First-principles data

the elementary step SiCl3OC(CH3)(CHC(CH3)(O))* → SiCl3* + acac* on Ni/Si-terminated NiSi(010), axis setting b < a < c (acac: acetylacetonate) was studied in harmonic transition-state theory on r²SCAN+rVV10//rev-vdW-DF2 (remark: the same calculation in rev-vdW-DF2 missed its lab check on barriers; the path may rise further; only an estimate, as no saddle converged), where its common logarithm of the rate constant of the back reaction in s⁻¹ per site, at 300 °C and unit coverages equals -2.1 and its log10 of the probability of reaction per surface impingement from the gas at 300 °C equals 0.0.
Within r2SCAN, an O atom (bonded to 4 Ga; 2.99 Å from the defect) at interstitial H (charge +1; as a hydroxyl; nearest metals Ga at 2.3 Å, Ga at 2.6 Å, Ga at 2.7 Å, Ga at 2.7 Å and Ga at 2.9 Å) in Ga2O3 with an amorphous structure (remark: not checked against measurements; a learned potential made the glass; without the cell's charged background, about 0.2 eV higher per unit of positive charge; with the core hole its sign may differ) is found to have an O 1s binding energy shift in the initial-state approximation, relative to the O mean in the pristine film of -0.19 eV and an O 1s binding energy shift without final-state effects, relative to the same atom in the absence of the defect of 0.17 eV.
Within B3LYP-D4/C-PCM, the aqueous cleavage of the Si-N bond of Si(NHSiH3)3-NH2 (a cluster model of silicon nitride) by water (helped by HF) (3 further explicit waters, etchant at 1 mol/L, associative path) (remark: this method missed its lab check; another of the molecules may react from a side branch more easily; ωB97M-V's Si-N barriers are far below those from measured etch rates) is found to have a Gibbs free energy rise ΔG (25 °C, between the two barrier-defining points of ωB97M-V) of 56.0 kJ/mol.
Within r²SCAN+rVV10, the etch step CF4(g) → CF3 (on 1 O) + F (on 1 W) (CF4 breaking its C-F bond) on unmodified (001) face of monoclinic-phase WO3 (1.08 nm² supercell) is found to have a zero-point energy contribution to the activation energy from the adsorbed state of -0.01 eV, a difference in zero-point vibrational energy between the transition state and the separated reactants of 0.01 eV, a ZPVE correction to the adsorption energy before reaction of 0.02 eV and a zero-point energy correction to the reaction energy, from separated reactants to product of 0.03 eV.
Within RPBE, Mn diffusion along the (11-21)[1-100] symmetric tilt grain boundary in hcp Ru (remark: the same calculation in r2SCAN missed its lab check) is found to have a segregation energy, E_seg, with respect to the most stable bulk site in Ru (negative for attraction) of -0.28 eV.
A C atom (bonded to H, C and N; one of 2 alike) of intact adsorbed 1,3-dimethylimidazol-2-ylidene on hydroxylated anatase TiO2(001), with 4.7 terminal OH per nm² (coverage 0.78 per nm²) was studied in r²SCAN+rVV10 (remark: the real surface's full reconstruction is left out; at best metastable, as a reacted form is lower), where its d(C–H) equals 1.08 Å, its internuclear distance of the carbon-carbon bond equals 1.35 Å, its d(C–N) equals 1.37 Å and its height h above the top non-H atom of the adsorbate-free slab equals 3.0 Å.
Within LAK on r²SCAN geometries, GaAs (F-43m) at a substitutional Sb doping level of 3.4×10²⁰ cm⁻³ (As-site dopant fraction x = 1.56%) (regularly spaced neutral dopants, constrained to the pristine r2SCAN cell, no SO coupling) (remark: not checked against measurements) is found to have an electron–dopant scattering potential (rms matrix element × cell volume) for states 0.96 Å⁻¹ apart and 0.43 eV from the band edge of 44 eV Å³.
Within RPBE on rescaled r²SCAN geometries, a free-standing (100) slab, 1.22 nm thick, of PtAl (space group P213, No. 198) (10 atomic planes, top and bottom Al/Pt-terminated and truncated 0.92 Å above the next Al/Pt plane, ordered F adatoms on the top face at a coverage of 4.2 nm⁻², 300 K, in-plane transport along the less conducting <100> axis) (remark: not checked against measurements) is found to have a ballistic conductance per unit width of 4.23 G₀/nm, a ballistic Landauer conductance per cross-sectional area G/A of 0.265 ×10¹⁵ S/m², a specific ballistic conductance (G/A) divided by its bulk value of 1.14, a conductivity normalised by its bulk value at the same constant τ of 0.964 and a ballistic conductance relative to the clean film along the same crystal direction of 0.811.
The reaction H(g) + SiH2Cl* → SiH2* + HCl(g) (abstraction by a radical) at a surface C atom on otherwise H-covered diamond(001)-2×1 (a neighbouring C bears H, 1.01 nm² cell) was studied in ωB97M-V//r²SCAN+rVV10 (remark: r2SCAN+rVV10 missed its lab check on barriers), where its forward reaction barrier from the adsorbed state equals 0.82 eV, its transition state energy with respect to the isolated reactants equals 0.86 eV, its Eb,rev referenced to the adsorbed products equals 0.61 eV and its energetic span of the reaction path, desorption included (largest rise from any state to a later one) equals 0.86 eV.
Within HSE06 on r²SCAN geometries, an O atom (bonded to 4 In; 3.89 Å from the defect) at interstitial H (charge -1; as H on metal; nearest metals In at 1.9 Å, In at 2.0 Å, In at 2.8 Å, In at 3.3 Å and In at 3.6 Å) in In2O3 with an amorphous structure (remark: such values missed their lab check; a learned potential made the glass; usually not the lowest form at this charge) is found to have a ¹⁷O quadrupolar coupling constant C_Q of 3.28 MHz.
Hf-substituted GaN (P63mc, Ga-site dopant fraction 6.25%, dopant concentration 2.7×10²¹ cm⁻³) (regularly spaced neutral dopants, constrained to the pristine r2SCAN cell, no SO coupling) was studied in LAK on r²SCAN geometries (remark: not checked against measurements), where its centroid of the second-lowest Hf d resonance in the conduction band, measured from the valence band maximum equals 5.21 eV, its E_min − E_VBM of the second-lowest Hf d level in the conduction band equals 4.57 eV, its top of the second-lowest Hf d sub-band lying in the conduction band relative to the valence band maximum equals 5.95 eV, its filling of the second-lowest Hf d level in the conduction band equals 0.0 % and its localisation on Hf of the next-to-lowest Hf d level in the conduction band equals 47 %.
Within r²SCAN with semicore states, a Ga atom (bonded to 5 O at 1.89 to 1.97 Å) in amorphous InGaO_x (In/Ga = 1/2) (quenched sample no. 3, free of defects) (remark: such values missed their lab check; a learned potential made the glass) is found to have a ⁷¹Ga C_Q of -10.1 MHz.
A Zr atom (in Cl2Zr; bonded to 2 Cl, and to 3 O of the surface) of the adsorbed product of the step O-H* + O-ZrCl3* → (O)2ZrCl2* + HCl (earlier: ZrCl4 binds at O-H and loses Cl as HCl) on amorphous InGaZnO4 bearing 6.9 OH groups per square nanometer (adsorbate coverage of 0.86 per nm²) was studied in r²SCAN ΔSCF on r²SCAN+rVV10 geometries (remark: not checked against measurements; one small patch, and a learned potential made the glass; the surface is metastable, as it has a lower form; the product may have lower forms; less sure for a transition metal in a compound), where its Zr 3d5/2 XPS peak shift in binding energy, referenced to Zr with 4 bonded Cl neighbours in ZrCl4 vapour equals -3.47 eV, its initial-state contribution to the zirconium 3d5/2 chemical shift from zirconium with 4 bonded chlorine neighbours in ZrCl4 vapour equals -2.51 eV and its core-hole screening part of the Zr 3d5/2 CLS relative to Zr coordinated to 4 Cl in an isolated ZrCl4 molecule equals -0.96 eV.
interstitial Nb in amorphous Ta50N32O18 (inserted into the largest voids, then relaxed, average over sites) was studied in r2SCAN (remark: a learned potential made the glass), where its Bader partial charge of niobium at rest, not at the saddle point equals 1.48 e, its Bader volume of Nb at its equilibrium site equals 14.0 Å^3, its magnetic moment on Nb at its relaxed site equals 0 μ_B and its relaxed NN distance around Nb equals 2.03 Å.
A W dopant on an Al site (WAl) in zinc-blende AlP (space group F-43m, No. 216) (q = +1, 2 unpaired spins) was studied in HSE06 (partly with r²SCAN force constants) + T-matrix (remark: not checked against measurements; the defect's scattering is probably a little low; a charged defect's resonance can depend on the cell's size; leaves out scattering by the defect's spin or reorientation), where its lowest resonant phonon-scattering frequency, sharp or broad, from the scattering phase shifts equals 2.3 THz.
Within r2SCAN, heavily lead-doped 4H-SiC (P6_3mc) with 1.56% silicon-site substitution (7.6×10²⁰ cm⁻³) (periodic array of neutral dopants, site beside 4 C (hexagonal), at the undoped r2SCAN lattice, a competing form, moved to the site beside 4 C (quasi-cubic), site symmetry 3m) (remark: not checked against measurements) is found to have an energy referenced to the most stable defect geometry with local symmetry 3m of 0.09 eV, a mean bond distance between the lead atom and its first neighbours of 2.146 Å, a shortest Pb nearest-neighbor distance of 2.145 Å, a longest bond length around Pb of 2.147 Å and a distance of Pb from the ideal lattice position of 0.03 Å.